The (100) facet of Cs2GeCl5Br (No. 107) (t_film = 3.7 Å) was studied in DFT (r2SCAN), where its electron affinity equals 4.1 eV.